Computed values

r²SCAN+D3(BJ) predicts that a neutral Ta vacancy in Ta2ReS5Se (space group Cm) (36-atom cell, from the pure elements) has a defect formation enthalpy ΔHf of 7.17 eV.
MACE-MPA-0 (machine-learned potential) predicts that a neutral Bi-on-Eu antisite in EuBi2O4Cl (space group P4/mmm) (32-atom cell, from the pure elements) has a defect formation enthalpy ΔHf of 4.20 eV.
SevenNet-0 (machine-learned potential) gives a neutral vacancy on the In sublattice (VIn) (site 3 of 3) in Au2In3Sn (space group No. 115) (24-atom cell, from the pure elements) a defect formation enthalpy ΔHf of 0.59 eV.
DFT (PBEsol) gives a neutral Ni-on-Co antisite (NiCo) (next to 4 B, 3 Co, 5 Fe and 3 Ni) in Fe3Co4NiB4 (space group No. 35) (36-atom cell, from the pure elements) a defect formation enthalpy ΔHf of 0.09 eV.
DFT (PBEsol) gives a neutral vacancy on the Si sublattice (VSi) in YbRh2Si2 (ytterbium rhodium silicide) (space group No. 139) (25-atom cell, from the pure elements) a defect formation enthalpy ΔHf of 3.65 eV.
MACE-MPA-0 (machine-learned potential) predicts that a neutral vacancy on the Ag sublattice (VAg) in Ba4Ag2Ga (space group No. 166) (28-atom cell, from the pure elements) has a defect formation enthalpy ΔHf of 0.64 eV.
DFT (PBEsol) gives a neutral H interstitial in Co2NiCuAl4 (space group P4/mmm) (32-atom cell, from the pure elements) a defect formation enthalpy ΔHf of 0.47 eV.
DFT (PBEsol) predicts that a neutral H interstitial (H_i) in TiNb2WAl12 (space group No. 35) (48-atom cell, from the pure elements) has a defect formation enthalpy ΔHf of 0.41 eV.
LAK gives a neutral Xe interstitial in MgIn2SnO6 (space group R3) (40-atom cell, from the pure elements) (remark: doubtful: it includes the strain energy of another functional's geometry) a defect formation enthalpy ΔHf of 11.43 eV.
r²SCAN+SOC gives a neutral Rh-on-Pd antisite (RhPd) in RhPdCuAl (space group No. 216) (32-atom cell, from the pure elements) a defect formation enthalpy ΔHf of 0.29 eV.
SOGGA predicts that a neutral Cu-on-U antisite in UCu5 (space group F-43m) (24-atom cell, U-rich) (remark: doubtful: it includes the strain energy of another functional's geometry) has a defect formation enthalpy ΔHf of -0.47 eV.
r²SCAN+D3(BJ)-ATM predicts that a neutral Ti-on-Hf antisite in HfTiZn2 (space group P4/mmm) (32-atom cell, from the pure elements) has a defect formation enthalpy ΔHf of 0.08 eV.